{"formula": "hydrogenated amorphous SiC with 42 atomic percent hydrogen (simulated as Si40C44H60)", "case": "reaction Si-C + HBr → Si-Br + H-C of one molecule with one Si-C bond, one representative site: d(Si–C) = 1.88 Å, attacked Si neighbors 4 C, leaving C neighbors 2 H + 2 Si, ∠Si–C–X = 107°, 108°, 111° from this bond", "xc": "r²SCAN+rVV10", "remark": "not checked against measurements; the glass is a bond-switching model", "relative energy ΔE of the reactant complex (free gas + empty glass = 0) [eV]": -0.30}
{"formula": "non-crystalline Al3O3N", "case": "reaction Al-N + H2 → Al-H + H-N of one molecule with one Al-N bond, one 1.92 Å bond chosen for a low-energy saddle point, first shell 1 O + 3 N around the attacked Al and 4 Al around the leaving N, whose remaining bonds make angles of 101°, 106° and 133° with that bond", "xc": "rev-vdW-DF2 on r²SCAN+rVV10 geometries", "remark": "not checked against measurements; a learned potential made the glass; the search is unsure in glasses with a metal", "relative energy ΔE of the reactant complex (free gas + empty glass = 0) [eV]": 0.73}